First-principles data

Crystal & Space group & Case & Theory & Isotropic ¹¹B hyperfine coupling constant [MHz] & Axial part b of the boron-11 hyperfine tensor (where A∥ = a + 2b) [MHz] & Boron-11 quadrupole coupling constant (QCC) [MHz] & Voronoi spin population of the atom [electrons] \\
\hline
h-BN & #194 & B antisite on the N site complexed with a B antisite on the N site, at the measured lattice, charge -1, spin 1/2, about Cs symmetry, nucleus: B with 2 N at 1.43 to 1.44 Å and 1 B at 1.60 Å, 1.6 Å from the atom with the most spin, mean of 2 alike & PBEsol on HSE06 geometries & 13.9 & 5.11 & 3.95 & 0.071 \\